Calculated properties

Calculations on Ti₃Co₄Zn (space group R3̄m) with BEEF-vdW yield a net moment of 0.25 μB/atom.
With DFT-LDA, we obtain for NiGaO₃ (space group P6₃/mmc) (-1% equibiaxial strain in (112̄0)) a net moment of 0.20 μB/atom.
Calculations on HfMn₂O₆ (space group P3̄1m) with GGA-PBEsol (remark: not the ground state) yield a net moment of 0.67 μB/atom.
With PBEsol+SOC, we obtain for Y₄NbV₃Si₄ (space group I4̄2m) a net moment of 0.01 μB/atom.
With r²SCAN, we obtain for Ti3Te4 (space group R-3m) a net moment of 0.56 μB/atom.
With GGA-PBEsol, we obtain for KGdTe₂ (space group R3̄m) (+1.6% uniaxial strain parallel to [0001]) a net moment of 1.75 μB/atom.
Calculations on Mg₂VO₄ (space group C2/m) with HSE12 yield a net moment of 0.14 μB/atom.
Calculations on TaVCr4Ga2 (space group I4/mmm) with GGA-PBEsol (remark: doubtful) yield a net moment of 0.51 μB/atom.
Calculations on Zr2VGa3 (space group R-3m) with GGA-PBEsol yield a net moment of 0.06 μB/atom.
Calculations on Ba₂IrZnO₆ (space group Fm3̄m) (pressure: 12 GPa) with GGA-PBEsol (remark: not the ground state) yield a net moment of 0.25 μB/atom.
Calculations on NaOsF₆ (space group R3̄m) with vdW-DF-C09 yield a net moment of 0.38 μB/atom.
Calculations on Sc₄HfZrCo₆ (space group I4/mmm) with r2SCAN+rVV10 yield a net moment of 0.22 μB/atom.
Calculations on MnRh2Al3 (space group P4/mmm) with DFT-LDA yield a net moment of 0.34 μB/atom.
Calculations on L21 TiMn₂Si with BLYP yield a net moment of 0.49 μB/atom.
With r²SCAN, we obtain for CsNdO₂ (space group R3̄m) (pressure: 8 GPa) a net moment of 0.75 μB/atom.
With DFT-LDA, we obtain for CdMn₂TiO₆ (space group R3) (in the CdMn₂SnO₆ lattice) a net moment of 0.80 μB/atom.
With BLYP, we obtain for TiAgF₆ (space group P1̄) (+1% equibiaxial strain in (001)) a net moment of 0.12 μB/atom.
Experimentally, unstrained MnB2 (AlB2 type, P6/mmm) has a saturation moment per atom of 0.0833 μB (bulk magnetic measurements). With GGA-PBEsol, we obtain for AlB2-type manganese diboride (space group P6/mmm) (-0.75% uniaxial strain parallel to [11̄00]) a net moment of 0.00 μB/atom.
With DFT-LDA, we obtain for FeI₄ (space group Cmmm) a net moment of 0.00 μB/atom.
Calculations on NaScMnCl₆ (space group P312) with DFT-LDA yield a net moment of 0.56 μB/atom.
With vdW-DF-cx, we obtain for RuPt3Ni2 (space group P3m1) a net moment of 0.31 μB/atom.
Calculations on ScVSi (space group P4/nmm) with PBEsol+SOC (remark: doubtful: the run may have ended in a false, metastable or unconverged electronic or spin state) yield a net moment of 0.00 μB/atom.
With HISS, we obtain for RhAu (space group I41/amd) a net moment of 0.69 μB/atom.
With vdW-DF-cx, we obtain for Y3NiLi2Al3 (space group P-62m) a net moment of 0.00 μB/atom.